Na2Cu2ZrS4 in C2/m, (0 1 0) surface plane, thickness t = 3.7 Å by HSE06 -> average distance from each atom to its closest neighbor 2.369 Å, separation of the film's two opposite outermost atomic planes 4.131 Å, minimum interatomic distance 2.207 Å